First-principles data

| Formula | Space group | Functional | Result |
|---|---|---|---|
| Ti2Al | I4/mmm | r²SCANh | magnetic moment per atom 0.00 μB per atom |
| CdGa2Te4 | P-42m | r²SCAN+rVV10 | E_f -0.42 eV atom⁻¹ |